{"compound": "antiparallel bilayer of CdI₂-type ZnBr₂ sliding from AbC AcB to AbC BaC stacking", "system": "stacking listed bottom to top, anions in uppercase", "method": "rev-vdW-DF2", "remark": "not checked against measurements; sensitive to the choice of valence shells", "interlayer binding energy [meV/Å²]": 13.47, "sliding barrier [meV per unit cell]": 11.23, "sliding barrier per area [meV/Å²]": 0.925, "peak interlayer shear stress [MPa]": 214}
{"compound": "the gas-phase protolysis WBr3I2 + HI → WBr2I3 + HBr", "method": "r2SCAN-D4//ωB97X-D3(BJ)", "remark": "the same calculation in ωB97M-V missed its lab check on activation energies; the saddle lies below the separated products; strong spin-orbit coupling is left out", "activation enthalpy at 298 K (from separated reactants, doublet path) [kJ/mol]": 6.8}
{"compound": "zinc-blende AlAs", "space_group": "F-43m", "system": "Be on Al's site next to a vacancy of As, in its lowest form at each charge", "method": "HSE06", "remark": "it may have changed its form; not checked against measurements", "transition level above the valence band top at -2% biaxial strain in the (001) plane in the most favourable orientation (0/-1) [eV]": 1.561, "transition level above the valence band top at -1% strain under uniaxial stress along [110] in the most favourable orientation (0/-1) [eV]": 1.618}
{"compound": "adsorbate-free Si₀.₂₅Ge₀.₇₅(001)-2×1", "system": "band of the twist of SiH2 bonded to C and Si (mixed with the bend of SiH bonded to two Ge and Si; rock of CH3 bonded to Si; one mode per cell) at the reacting site after the step SiH3CH3(g) → SiH2CH3* + H* (at the two atoms of one dimer (bare Si and bare Si)), cell area 2.5 nm²", "method": "rev-vdW-DF2", "remark": "not checked against measurements; the product may have lower forms", "infrared intensity (per cell, field normal to the surface) [km/mol]": 0.1}
{"compound": "a free-standing (100) film of 6 cation layers cut from antipolar orthorhombic (Pbca) HfO2", "system": "indexed on a 10.0 × 5.2 × 5.0 Å cell, at -3% biaxial strain, bare", "method": "r2SCAN+rVV10", "remark": "the same calculation in HSE06 missed its lab check; it may have no barrier to the lower form; only metastable; the k-mesh can miss a band edge", "ionisation energy (from the bulk band edge, face with the higher vacuum level) [eV]": 8.33, "ionisation energy (from the bulk band edge, face with the lower vacuum level) [eV]": 8.28}
{"compound": "InN (P63mc) with S on 6.25% of the N sites (2.0×10²¹ cm⁻³)", "system": "periodic array of neutral dopants, at the undoped r2SCAN lattice, no spin-orbit coupling", "method": "HSE06 on r2SCAN geometries", "remark": "not checked against measurements", "Fermi level above the conduction band edge (undoped host with as many electrons in rigid bands) [eV]": 2.099, "density of states at the Fermi level (undoped host with as many electrons in rigid bands) [per eV per cm³]": 2.7e+21}
{"compound": "Mo-doped ZnO (P63mc, 6.25% of Zn sites substituted, 2.6×10²¹ cm⁻³)", "system": "neutral dopants repeated periodically, r2SCAN lattice constants of the undoped host, site symmetry m (C_s), SOC neglected", "method": "TASK on r2SCAN geometries", "remark": "the same calculation in HSE06 missed its lab check; another form is close in energy, and other methods may prefer it; the band is ill-defined, so it's taken as rigid; the Fermi level is uncertain; dopant states pin the Fermi level, so the carrier count is an estimate", "Fermi level above the valence band edge [eV]": 3.486, "rise of the absorption edge [eV]": 1.588}
{"compound": "reaction Ni(iPr-amd)2* → Ni(CH3CH(CH3)NC(CH3)NC(CH3)CH3)(iPr-amd)* + H* on Al/Ni-terminated NiAl(110) precovered with 8.5 H per nm²", "system": "1.64 nm² cell, iPr-amd: N,N'-diisopropylacetamidinate", "method": "harmonic transition-state theory on r2SCAN+rVV10//rev-vdW-DF2", "remark": "the same calculation in rev-vdW-DF2 missed its lab check on clean surfaces' barriers; the barrier may be far too high, as the path may not begin at the reactant's lowest pose; the surface itself rearranges; any barrier to entering the layer is left out; may be too fast, as any rise to the separated fragments isn't counted", "log10 of the reaction probability per collision from the gas (300 °C, if the layer doesn't block it)": -2.5}
{"compound": "[Hf(C₃H₂O₄)(H₂O)₆]2+ = [Hf(C₃H₂O₄)(OH)(H₂O)₅]+ + H+ (aqueous)", "system": "ligand, in any protonation state: malonate", "method": "ωB97M-V/SMD//B3LYP-D4 with 12 explicit outer waters", "remark": "this method missed its lab check; the method's mean absolute error on like measurements is 1.6 log units", "pKa at 25 °C": 3.1, "standard Gibbs energy of reaction at 25 °C [kJ/mol]": 17.5}
{"compound": "amorphous In-Ga mixed oxide with a molar In-to-Ga ratio of 1:2", "system": "In atom (bonded to 6 O; to 5 O without the defect; 2.55 Å from the defect) at interstitial H (charge +1; as a hydroxyl; nearest metals Ga at 2.3 Å, In at 2.6 Å, In at 2.6 Å, Ga at 2.7 Å and Ga at 2.7 Å)", "method": "r2SCAN", "remark": "such values missed their lab check, which had only other elements; a learned potential made the glass; the sign means little, as η is near 1", "quadrupole coupling C_Q of ¹¹⁵In [MHz]": -235, "field-gradient asymmetry η": 0.98}
{"compound": "tantalum disilicide", "space_group": "P6₂22", "system": "point defect Sb_Si", "method": "RPBE on r2SCAN geometries", "remark": "not checked against measurements", "solution energy (against bulk Sb and bulk Si) [eV]": 1.93}
{"compound": "Q³ α-cristobalite SiO₂(101) surface (4.9 SiOH nm⁻²)", "system": "band of the torsion of OH bonded to Si (one mode per cell) at the reacting site before the step O-HfI3* + NH3 → O-HfI2(NH2)* + HI (earlier: HfI4 binds at O-H and loses I as HI), cell area 1.6 nm²", "method": "r2SCAN+rVV10", "remark": "such values missed their lab check in r2SCAN+rVV10", "harmonic wavenumber [cm-1]": 458, "harmonic wavenumber with D in place of H [cm-1]": 328}
{"compound": "[In(C₁₀H₁₃N₂O₈)(H₂O)](aq) + H₂O ⇌ [In(C₁₀H₁₂N₂O₈)(H₂O)₂]⁻(aq) + H⁺(aq)", "system": "ligand, in any protonation state: ethylenediaminetetraacetate", "method": "ωB97M-V/SMD//B3LYP-D4 with no outer waters and a literature proton hydration energy", "remark": "this method missed its lab check; the method's mean absolute error on like measurements is 4.1 log units", "pKa at 25 °C": 0.7, "standard Gibbs energy of reaction at 25 °C [kJ/mol]": 4.0}
{"compound": "zinc oxide", "system": "Cu_Zn–Li_Zn complex, charge -1, spin 1/2, about Cs symmetry, nucleus: Zn with 4 O at 1.97 to 1.98 Å, 3.25 Å from the atom with the most spin, mean of 2 alike", "method": "HSE06", "quadrupole coupling eQVzz/h of ⁶⁷Zn [MHz]": -0.71, "net spin on the atom (in its Voronoi cell) [electrons]": 0.002, "net p spin on the atom (in its PAW sphere) [electrons]": 0.001, "net d spin on the atom (in its PAW sphere) [electrons]": 0.001}
{"compound": "O adatom on Nb(110)", "method": "PBEsol", "remark": "not checked against measurements", "adsorption energy from the free atom (negative if bound) [eV]": -8.248}
{"compound": "(2×1)-reconstructed Si(100) surface with each dimer atom capped by one H", "system": "C atom (in C9H24HfN3; bonded to 3 H and N; one of 3 alike) of the adsorbed product of the step Si-H* + Hf(NEtMe)4 → Si-Hf(NEtMe)3* + HNEtMe, coverage 0.85 × 10¹⁴ cm⁻²", "method": "r2SCAN ΔSCF on r2SCAN+rVV10 geometries", "remark": "not checked against measurements; the product may have lower forms", "core-level C 1s binding-energy shift (relative to C bonded to 3 H and N in gaseous Hf(NEtMe)4, a mean over 4 such atoms) [eV]": -0.42, "initial-state part of the C 1s shift (relative to C bonded to 3 H and N in gaseous Hf(NEtMe)4, a mean over 4 such atoms) [eV]": 0.96, "final-state (screening) part of the C 1s shift (relative to C bonded to 3 H and N in gaseous Hf(NEtMe)4, a mean over 4 such atoms) [eV]": -1.38}
{"compound": "Al3Hf", "space_group": "I4/mmm", "system": "interstitial C next to a vacancy of Hf, D022 structure", "method": "r2SCAN + defect scattering theory", "remark": "not checked against measurements; probably only metastable against splitting into two defects", "residual resistivity in the dilute limit (averaged over directions) [μΩ cm per at.%]": 32.0, "residual resistivity in the dilute limit (along a) [μΩ cm per at.%]": 29.3, "residual resistivity in the dilute limit (along c) [μΩ cm per at.%]": 37.6}
{"compound": "amorphous Al₂O₃ with an areal OH density of 7.2 groups/nm²", "system": "reaction O-H* + Si2Cl6 → O-Si(SiCl3)Cl2* + HCl (first ligand exchange; SiCl3 = trichlorosilyl), 1.11 nm² surface cell", "method": "rev-vdW-DF2//r2SCAN+rVV10", "remark": "not checked against measurements; one patch of a glass that a learned potential made; other bonds change too", "adsorption energy before reaction (negative if bound) [eV]": -1.09, "reaction energy (from the separated reactants to the separated products) [eV]": -1.10, "reaction energy (from the separated reactants to the adsorbed products, before desorption) [eV]": -1.49, "desorption energy of the gaseous product [eV]": 0.40}
{"compound": "amorphous oxide with a metal composition of In:Ga:Zn = 1:4:1", "system": "O atom (bonded to 1 In and 2 Ga; 3.24 Å from the defect) at an O vacancy (charge 0; the missing O was bonded to 2 Ga and 1 Zn; nearest metals Ga at 1.5 Å, Ga at 1.6 Å, Zn at 2.2 Å, Zn at 3.6 Å and Zn at 3.6 Å)", "method": "r2SCAN", "remark": "such values missed their lab check; a learned potential made the glass", "quadrupole coupling C_Q of ¹⁷O [MHz]": 5.72, "field-gradient asymmetry η": 0.35}
{"compound": "magnesium aluminate", "space_group": "Fd3̄m", "system": "spinel structure, shear on (111) along [112̄], other stresses relaxed", "method": "PBEsol", "remark": "past the first instability in r2SCAN", "true shear stress (at 52.5% shear strain) [GPa]": 21.7}
{"compound": "reaction Cu(hfac)(cod)* → Cu(CF3C(O)CC(CF3)O)(cod)* + H* on Al-terminated θ-CuAl2(001) precovered with 1.6 CH3CH(CH2)CH3 per nm²", "system": "1.83 nm² cell, cod: 1,5-cyclooctadiene, hfac: hexafluoroacetylacetonate", "method": "harmonic transition-state theory on rev-vdW-DF2", "remark": "this method missed its lab check on clean surfaces' barriers; the layer has a lower arrangement that the search missed; the layer rearranges into a lower form than its reference; may be too fast, as any rise to the separated fragments isn't counted", "log10 of the reaction probability per collision from the gas (300 °C, if the layer doesn't block it)": 0.0}
{"compound": "an O vacancy with added H and OH near the interface of HfO2/SiO2 on Si(001)", "system": "0.1 Å into the amorphous SiO2 from interface 1, the upper (001) face of Si against SiO2", "method": "HSE06", "remark": "one site in one model", "net spin moment (charge state +1) [μB]": 1, "largest Hirshfeld spin of one atom, on Si (charge state +1) [μB]": 0.43}
{"compound": "heterogeneous reaction W(C₆H₆)₂(gas) + 2 SiCl₄(gas) + 4 H₂(gas) → WSi₂(solid) + 2 C₆H₆(gas) + 8 HCl(gas)", "method": "r2SCAN+rVV10//rev-vdW-DF2", "remark": "this method missed its lab check, putting depositions too far uphill", "reaction free energy with each gas at 1 bar (300 °C) [eV]": -0.04}
{"compound": "aqueous-phase reaction of HF₂⁻ with Ge(GeH₃)(OH)₂-GeH₃ (Ge cluster model) that breaks the Ge-Ge bond", "system": "6 extra explicit H2O, [etchant] = 1 M, associative pathway", "method": "r2SCAN-D4/SMD//B3LYP-D4", "remark": "this method missed its lab check; in ωB97M-V/SMD it lies below a neighboring minimum, so is no barrier from that side", "Gibbs energy of the third transition state relative to the separated reactants (H transfer, 25 °C) [kJ/mol]": 95.5}
{"compound": "niobium trialuminide", "space_group": "I4/mmm", "system": "phosphorus trapped by the aluminum vacancy, lowest-energy Al site, P coordinated by 8 Al and 4 Nb, vacancy formation energy included, P from PH₃ with H₂ released, Al referenced to the pure element", "method": "RPBE on rescaled r2SCAN geometries", "remark": "not checked against measurements", "solution energy (without zero-point energy) [eV]": 0.91, "solution energy (with zero-point energy from r2SCAN) [eV]": 0.72}
{"compound": "pristine palladium (111) substrate", "system": "C atom (in C2H5Zn; bonded to 3 H and C) of the adsorbed product of the step ZnEt2 → ZnEt* + Et*, coverage 0.95 × 10¹⁴ cm⁻²", "method": "PBEsol ΔSCF on r2SCAN+rVV10 geometries", "remark": "not checked against measurements; the product may have lower forms", "core-level C 1s binding-energy shift (relative to C bonded to 3 H and C in gaseous ZnEt2, after adding the adsorbate-free surface's work function) [eV]": -1.14}
{"compound": "trisilylamine adsorbed on bare Al(111)", "system": "coverage 0.91 per nm², intact", "method": "r2SCAN+rVV10", "deformation energy of the surface [eV]": -0.01, "deformation energy of the adsorbate [eV]": 0.04, "interaction energy of the deformed adsorbate and surface [eV]": -0.52, "nonlocal dispersion term of the adsorption energy [eV]": -0.33}
{"compound": "gas-phase ligand exchange via proton transfer WCl₆ + (CH₃)₃CNH₂ → W((CH₃)₃CNH)Cl₅ + HCl", "method": "ωB97M-V//ωB97X-D3(BJ)", "remark": "this method missed its lab check on activation energies", "activation enthalpy at 298 K (from separated reactants, singlet path) [kJ/mol]": 81.1}
{"compound": "the reaction Co(tmeda)Cl2* → Co(CH3N(CH2)CH2CH2N(CH3)CH3)Cl2* + H* on Si-terminated CoSi2(111) precovered with 6.1 Co per nm²", "system": "1.49 nm² cell, tmeda: tetramethylethylenediamine", "method": "RPBE//rev-vdW-DF2", "remark": "the barrier may be too high, as the path starts above the reactants' lowest state; the clean surface was searched harder than the layer; the clean surface's value is doubtful; it binds differently on the clean surface", "energy of the transition state less that on the clean surface, both relative to the gas [eV]": 0.07}
{"compound": "the product complex of the gas-phase protolysis Ru(CH2CHCH2)2(cod) + HI → Ru(CH2CHCH2)(cod)I + CH3CHCH2", "system": "singlet; cod: 1,5-cyclooctadiene", "method": "ωB97M-V//ωB97X-D3(BJ)", "remark": "not checked against measurements", "enthalpy at 298 K relative to the separated reactants [kJ/mol]": -89.2}
{"compound": "gallium nitride", "system": "P_N–Fᵢ complex, M_tot = 0 μ_B at q = +3, M_tot = 1 μ_B at q = +2, metastable state at q = +3", "method": "HISS", "remark": "it has rearranged away from the named sites; one charge is never the lowest (negative U); such values missed their lab check", "vertical emission energy if radiative (electron capture at charge +3) [eV]": 2.97, "vertical photoionization energy (hole release from charge +3) [eV]": 1.09}
{"compound": "amorphous oxide with a metal composition of In:Ga:Zn = 5:1:6", "system": "O atom (neighbours Zn at 2.00 Å (which has 4 O), Zn at 2.01 Å (4 O), In at 2.14 Å (6 O), In at 2.34 Å (6 O)), non-defective cell, melt-quench realization 6, spectrum broadened by 1 eV, photon energies calibrated using the experimental ZnO peak", "method": "r2SCAN with half a core hole", "remark": "such values missed their lab check; a learned potential made the glass", "onset of the O K-edge absorption (where the cross-section reaches 0.25 Mb) [eV]": 531.75, "centroid of the O K-edge absorption (over 528 to 548 eV) [eV]": 538.34, "peak energy of the O K-edge absorption (1st of 2 peaks) [eV]": 533.7, "peak energy of the O K-edge absorption (2nd of 2 peaks) [eV]": 537.3}